| formula | symmetry | case | method | remark | result |
|---|---|---|---|---|---|
| tetragonal HgI4 | P-4m2, no. 115 | - | r2SCAN+rVV10, for the best-conducting or the mean polarisation | - | lowest plasmon excitation energy (polarization-averaged or polarized along the best-conducting direction) 2.31 eV |
| triclinic La2O9Zr3 | P-1, no. 2 | - | r2SCAN | without LO-TO splitting | ω_max(Γ) 742 cm-1 |
| trigonal SbTe2 | P-3m1, no. 164 | - | vdW-DF3-opt2 | - | heat of formation -0.04 eV/atom |
| tetragonal F4PbPd | I4/mcm, no. 140 | temperature: 300 | Boltzmann equation in PET-MAD, on a structure that the potential relaxed and DFT didn't | - | proportion of lattice thermal conductivity due to interband phonon tunnelling at room temperature (Boltzmann transport, machine-learned interatomic potential) 17 %; 4-phonon scattering normalised by total scattering for heat-transporting modes at room temperature (phonon Boltzmann equation, MLFF) 13 %; Λ at κ_cum/κL = 0.5 (MLP-based phonon BTE, 300 K) 12.2 nm |